When a Si atom (in a molecule with no bond to the surface; bonded to 2 H and 2 N) of intact adsorbed SiH2(NHtBu)2 on amorphous SiO2 with 4.1 OH per nm² (coverage 0.69 per nm²) is calculated with r2SCAN on r2SCAN+rVV10 geometries (remark: one small patch, and a learned potential made the glass; the surface is metastable, as it has a lower form), the ground-state QTAIM charge of Si is 2.87 e, the Si Bader charge (core-hole state, incl. hole charge) is 2.42 e and the adsorbate Bader electron gain in the core-hole state (overstates charge transfer) is 0.08.
We ran r2SCAN+rVV10 on the reaction [C6H15O3Si]* + Hf(NMe2)4 → NMe2* + [C6H15O3Si]Hf(NMe2)3* (Hf(NMe2)4 = tetrakis(dimethylamido)hafnium) at a full inhibitor layer of trimethoxy(propyl)silane (bound by Si(nPr)(OMe)3 → SiC6H15O3* + ½ H2; 1.9 per nm²) on clean ruthenium (0001) surface (1.57 nm² supercell) (remark: an unconfirmed saddle) and found that its dTS(Hf–O), reacting atoms is 2.25 Å, its dTS(Hf–N), reacting atoms is 3.13 Å and its dTS(N–Ru), reacting atoms is 2.26 Å.
When As_S point defect in suspended monolayer GaS is calculated with dielectric-dependent range-separated hybrid r2SCAN, the most stable charge state for EF at midgap is -1 e, the highest stable charge state is 1 e and the minimum stable defect charge q_min is -1 e.
When an O atom (neighbours Zn at 1.93 Å (which has 3 O), Zn at 1.97 Å (4 O), In at 2.11 Å (5 O), Zn at 2.26 Å (4 O); 3.2 Å from the defect) at interstitial H (charge -1; as H on metal; nearest metals Zn at 1.7 Å, Zn at 1.8 Å, In at 3.1 Å, In at 3.4 Å and Zn at 3.7 Å) in underdense amorphous InGaZnO₄ of density 5.24 g/cm³ is calculated with LAK ΔSCF on r2SCAN geometries (remark: not checked against measurements; a learned potential made the glass; the structure isn't a minimum in HSE06; usually not the lowest form at this charge; includes a lasting rearrangement of the glass; without the cell's charged background, about 0.2 eV higher per unit of positive charge), the O 1s core-level binding energy shift relative to the O average in the defect-free film is -0.31 eV.
When scission of surface-bound Mo(C₆H₆)(CO) into surface-bound Mo(CO) and C₆H₆ on Mo(110) is calculated with rev-vdW-DF2 (remark: close to its periodic image, so may depend on the cell's size), the Mo-C separation at the saddle point for the dissociating bond is 3.31 Å, the rigid-slab imaginary frequency at the first-order saddle point, given as a positive number is 100 cm⁻¹, the net adsorbate charge at the transition state from Bader analysis is -1.95 e and the ZPE difference between transition state and initial state is -0.01 eV.
When OH on a (2×1)-O overlayer at threefold hollows on W(110), θ_O = 1/2 ML (not dissociated, surface concentration 0.88E14 cm-2) is calculated with r2SCAN+rVV10, the shortest O-W bond length between adsorbate and surface is 2.10 Å and the maximum change in O–H bond length upon adsorption is -0.004 Å.
When the reaction Mo(C6H6)2 → Mo(C6H6)* + C6H6 on amorphous HfO2 with 6.7 OH per nm² (1.19 nm² cell) is calculated with r2SCAN+rVV10 (remark: this method missed its lab check on barriers; a lower path may exist; a structure isn't fully relaxed; one patch of a glass that a learned potential made; the saddle covers only part of the step; the saddle may be that of another motion), the transition-state energy relative to the separated reactants is 0.50 eV.
When Hᵢ-Se_Si in Si (silicon) (net magnetization 0 μB (q = +1), 1 μB (q = 0)) is calculated with HSE06 (remark: depends on the cell's size; such values missed their lab check), the emission FWHM at 0 K for hole capture in charge state 0 is 0.07 eV.
When P21/c Hf₀.₅Zr₀.₅O₂ with 3.12% of the cations replaced by Mg, charge-balanced by O vacancies at 1.56% site concentration (coherent with the (001) plane of the polar phase at -3% biaxial strain, in its own most stable orientation, one SQS supercell (Zr₁₆Hf₁₅MgO₆₃)) is calculated with r2SCAN+rVV10 (remark: not checked against measurements), the mean static dielectric constant at fixed strain is 17.1, the static εzz at fixed strain, z along the film normal, the long axis along z and the twofold axis normal to z is 15.0, the ε∞ (mean) is 4.71, the smallest principal value of εr^S (static) is 14.6, the intermediate principal clamped static permittivity ε^S is 17.8 and the ε_max^S (static, largest principal value) is 18.9.
When the P_Al defect in alpha-aluminium oxide (net magnetization 0 μB (q = +2), 1 μB (q = +1)) is calculated with HSE06 (remark: one charge is never the lowest (negative U)), the transition level ε(2+/+) measured from the VBM is 5.14 eV and the transition level ε(2+/+) measured down from the CBM is 2.97 eV.